1. vanadium aluminum carbide (P6<sub>3</sub>/mmc): r²SCAN mean net Bader charge per V atom 1.00 e, mean net Bader charge per Al atom -0.28 e, mean net Bader charge per C atom -1.73 e